* Lu3SeS2 (P-3m1): r²SCAN electrical resistivity at 300 K 49.0 μΩ·cm
* BaPdO3 (P6322, #182), cell parameters taken from CaPdO3: HSE06 calculated band gap Eg 3.35 eV
* ordered Ge0.2Si0.8C (Cm, #8): PET-OMat-S (machine-learned potential) minimum optical phonon frequency ω_min at the Γ point (imaginary modes negative) 162.6 cm^-1
* wurtzite-derived orthorhombic zinc tin nitride (Pna21, #33): WC (remark: doubtful: it includes the strain energy of another functional's geometry) heat of formation -0.05 eV atom⁻¹
* CaMgAuAl (Cmc21, #36): HSE06 (remark: doubtful: it includes the strain energy of another functional's geometry) heat of formation -0.54 eV atom⁻¹
* Sn6STe5 (P-3m1, #164): r²SCAN minimum optical phonon frequency ω_min at the Γ point (imaginary modes negative) -70.57 cm^-1
* FrRb2Ag3Bi2 (R-3m, #166): HSE06 calculated minimum direct energy gap 1.712 eV
* InBN2 (P-4m2, #115), (110) biaxial strain, ε∥ = +1.5%, ε⊥ = 0: PBEsol energy relative to the unstrained structure 6.714 meV atom⁻¹, average in-plane stress (σxx + σyy)/2 (tensile > 0) 7.338 GPa
* RhGa (Pm-3m, #221), cell parameters taken from CoGa: MS-PBEl D(E) averaged from about 0.2 eV below to about 0.2 eV above EF 0.276 states/eV per atom, mean carrier speed at the Fermi energy 6.004 10⁵ m/s
* Sr2Mn2OTe2F2 (I4/mmm), on the lattice of Sr2Mn2OSe2F2: LDA net spin moment 0.00 μB per atom
* Cs2TlVSe4 (I-42m), at 1 GPa: r²SCAN static relative permittivity 10.9
* ZrVCo (Imma, #74): r²SCAN V/N 14.9 Å³ per atom
* Lu2HfIr3Co3In3 (Imm2, #44): HSE06 (remark: not the ground state) calculated band gap Eg 0.00 eV
* Ruddlesden–Popper K2SrTa2O7, under an applied pressure of 6 GPa: DSH calculated minimum direct energy gap 5.560 eV
* calcium titanate-type magnesium aluminium oxide, +1% axial strain along [001] at fixed cross-section: r²SCAN static relative permittivity 14.4; vs experiment: unstrained MgAl2O4 (spinel, Fd-3m): static permittivity 8.4 (single crystal, 298 K, at 1 MHz)
* KLiCdS2 (P3m1, #156): r²SCAN ρ_calc 3.172 g/cm³, avg. NN distance rNN 2.643 angstrom, length of lattice vector a 4.193 angstrom, c-axis lattice parameter 7.651 angstrom, average K-site bond length (18 nearest neighbors) 3.715 angstrom
* GaAlS3 (Cc, #9): EV93 direction-averaged hole mass mh (harmonic mean) 1.627 m₀
* MgYPt2 (Fm-3m, #225): r²SCAN elastic modulus C44 27.41 GPa, polycrystalline Poisson's ratio ν (Hill average) 0.414, longitudinal sound speed in the polycrystalline material 3.639 km s⁻¹, transverse elastic wave velocity in the polycrystal 1.396 km s⁻¹, elastic-constant Debye temperature TD 177.6 K
* Hf3S (R-3c, #167): r²SCAN (remark: without LO-TO splitting) top zone-centre optical mode 413 cm^-1
* Be2CuInTe4 (I-42m, #121): PET-OMat-S (machine-learned potential) V/N 26.7 Å³ per atom
* MgAgSn2 (P4/mmm, #123): PBEsol direction-averaged ρλ 9.088 10⁻¹⁶ Ω m², resistivity–mean free path product in the basal plane 8.563 10⁻¹⁶ Ω m², bulk resistivity × MFP, c direction 10.36 10⁻¹⁶ Ω m², polycrystalline Poisson's ratio ν (Hill average) 0.405, longitudinal sound speed in the polycrystalline material 3.359 km s⁻¹, transverse elastic wave velocity in the polycrystal 1.341 km s⁻¹
* CaSnTe2 (P4/mmm, #123): r²SCAN direction-averaged hole mass mh (harmonic mean) 0.048 m₀
* AgGa3As2Se2 (P-4m2), -1.2% biaxial strain in the (110) plane: LDA V/N 22.9 Å³ per atom
* Heusler ScCo2Sn, under an applied pressure of 10 GPa: OFR2 net spin moment 0.26 μB per atom; vs experiment: ScCo2Sn (Fm-3m) at ambient pressure: saturation moment per atom 0.255 μB (at 4.2 or 5 K)